Calculated properties

Within r2SCAN, of the electrons alone, at long wavelengths, Ba5O4(O2) (space group I4mm) is found to have a refr. index of 1.950 and a refractive index anisotropy (Δn) of 0.051.

Within r2SCAN, of the electrons alone, at long wavelengths, Na₃GaAl₂F₁₂ (space group C2) is found to have a refr. index of 1.333 and a refractive index anisotropy (Δn) of 0.014.

Within r2SCAN, of the electrons alone, at long wavelengths, RbLiGeF6 (space group F-43m) is found to have a refr. index of 1.407 and a refractive index anisotropy (Δn) of 0.000.

Within r2SCAN, of the electrons alone, at long wavelengths, PbTa₂V₂O₁₁ (space group R3̄m) is found to have a refr. index of 2.120 and a refractive index anisotropy (Δn) of 0.094.

Suzuki-type Na₆MgCl₈ was studied in r2SCAN, of the electrons alone, at long wavelengths, where its refr. index equals 1.550 and its refractive index anisotropy (Δn) equals 0.000.

Within r2SCAN, of the electrons alone, at long wavelengths, ScPO₄ (space group Cmcm) is found to have a refr. index of 1.794 and a refractive index anisotropy (Δn) of 0.084.

Within r2SCAN, of the electrons alone, at long wavelengths, Tl₂Sr(SeO₄)₂ (space group R3̄m) is found to have a refr. index of 1.872 and a refractive index anisotropy (Δn) of 0.036.

Within r2SCAN, of the electrons alone, at long wavelengths, KAlSi₂O₆ (space group C2) is found to have a refr. index of 1.484 and a refractive index anisotropy (Δn) of 0.003. Experimentally, KAlSi2O6 (leucite, I41/a) has a refractive index of 1.509 (at 589 nm, natural crystal, slightly sodic). Experimentally, KAlSi2O6 (leucite, tetragonal, I41/a) has a size of the birefringence of 0.001 (at 589 nm, uniaxial positive).